Computed values

## Ta at the Σ9 (111)/(-1-15)[1-10] asymmetric tilt grain boundary in fcc Cu, one solute atom per 1.00 nm²
GGA-PBEsol results
remark: the same calculation in r2SCAN missed its lab check
lowest segregation energy, referenced to a substitutional site in bulk Cu (negative values favour segregation): -0.49 eV